First-principles data

Within RPBE, a ReSTe(001) slab (F-43m, No. 216) (thickness t = 10.2 Å) is found to have an electron work function of 4.5 eV.
lithium niobium osmium oxide (Li2NbOsO6) (R-3, No. 148) was studied in SevenNet-0 (machine-learned potential), where its incompressibility equals 126 GPa.
wurtzite AlP (P63mc, No. 186) was studied in AM05, where its computed largest spacing between adjacent energy levels near the Fermi level equals 1.865 eV and its computed energy of the lowest unoccupied state relative to the highest occupied state equals 1.865 eV. Experiment gives AlP (phase not stated) a band gap of 2.45 eV (approximate).
Within PBE, a Cu substitutional on Ni in iron nickel boride (FeNiB2) (I-4m2, No. 119) (x_Cu = 25%) is found to have a D(E) averaged from about 0.4 eV below to about 0.4 eV above EF of 0.529 states/eV per atom, a spin polarisation near the Fermi level of -26.50 %, a M_tot per cell of 2.361 Bohr magnetons and a largest local spin magnetic moment μ_spin of 0.737 Bohr magnetons.
Within PBEsol, an In3Ga2P4As(11-20) slab (R3m, No. 160) (thickness t = 4.1 Å) is found to have a VBM depth below vacuum of 5.4 eV.
Within PBEsol, Li4Zn4As3P (P-43m, No. 215) (remark: doubtful) is found to have a total (electronic + ionic) dielectric constant of 17.
The (110) surface of zinc-blende SiGe (F-43m) (4.0 Å film, hydrogen-capped) was studied in HSE06, where its computed E_gap equals 2.9 eV. As measured, Si0.5Ge0.5 (alloy, amorphous) has an optical gap of 1.43 eV (film, hydrogenated a-Si,Ge:H, about 50 at.% Ge, magnetron sputtered, Tauc plot).
cadmium zinc sulfide (CdZn2S3) (P3m1, No. 156) was studied in r2SCAN, where its computed largest spacing between adjacent energy levels near the Fermi level equals 1.864 eV and its computed energy of the lowest unoccupied state relative to the highest occupied state equals 1.864 eV.
a Ge2SiC(11-20) slab (P3m1, No. 156) (thickness t = 7.0 Å) was studied in PBEsol, where its VBM depth below vacuum equals 4.6 eV.
Within LDA, an As substitutional on Ge in Si2CGe (P-4m2, No. 115) (sublattice concentration 1/8) is found to have a D(E) averaged from about 0.4 eV below to about 0.4 eV above EF of 0.135 states/eV per atom.
Within r2SCAN, scandium indium aluminum nitride (Sc4InAl3N8) (C2/m, No. 12) is found to have a computed largest spacing between adjacent energy levels near the Fermi level of 1.428 eV and a computed energy of the lowest unoccupied state relative to the highest occupied state of 1.428 eV.
A neutral In antisite on the Ga site in indium gallium yttrium nitride (InGaY2N4) (P-42m, No. 111) (32-atom supercell) was studied in PBE0@PBE, where its computed largest spacing between adjacent energy levels near the Fermi level equals 2.266 eV and its computed energy of the lowest unoccupied state relative to the highest occupied state equals 2.266 eV.